First-principles data

1. amorphous In-Zn mixed oxide with a molar In-to-Zn ratio of 1:2, O atom (bonded to 1 In and 3 Zn; 3.37 Å from the defect) at an O vacancy holding two H (charge +2; as one H on metal and a hydroxyl; the missing O was bonded to 2 In and 2 Zn; nearest metals In at 2.1 Å, Zn at 2.1 Å, Zn at 2.4 Å, In at 2.8 Å and Zn at 3.0 Å): r2SCAN meta-GGA (remark: not checked against measurements; a learned potential made the glass; without the cell's charged background, about 0.2 eV higher per unit of positive charge; with the core hole its sign may differ) initial-state O 1s binding-energy shift (relative to its element's mean in the defect-free film) 0.02 eV, initial-state O 1s binding-energy shift (relative to the same atom without the defect) 0.26 eV
2. monoclinic HfO2 in #14, defect pair of a substitutional tungsten impurity at the hafnium site and an oxygen vacancy (W_Hf–V_O), charge +1, spin 1/2, on the O site with 4 Hf at a mean 2.20 Å, about C1 symmetry, nucleus: Hf with 6 O at 2.04 to 2.20 Å, 3.4 Å from the atom with the most spin: PBEsol on HSE06 geometries (remark: hardly checked against measurements for such a metal; the isotropic part lacks core polarization) isotropic ¹⁷⁷Hf hyperfine coupling a -12.2 MHz, axial ¹⁷⁷Hf hyperfine coupling b (A∥ = a + 2b) -0.92 MHz
3. [WO3(C6H5O)(OH)]²⁻ in aqueous solution, distorted trigonal bipyramidal, singlet, ligand bound by 1 phenolic O; ligand, in any protonation state: phenolate: ωB97M-V/SMD//B3LYP-D4 with no outer waters HOMO energy -7.831 eV, LUMO energy (may be a diffuse state) 1.056 eV, continuum solvation energy -826.8 kJ/mol, dipole moment (about the center of mass) 9.15 D
4. nitrogen dangling bond with two Al neighbours and one Ga neighbour plus an added H atom, near the interface of Si3N4 grown on the polar faces of Al0.25Ga0.75N, 1.0 Å into the Al0.25Ga0.75N from its (000-1) nitrogen-face interface with Si3N4 (interface 2): r2SCAN meta-GGA (remark: one site in one model; shallow levels aren't counted; a lower structure may be missing) stable charge across the gap of Al0.25Ga0.75N 0.00 e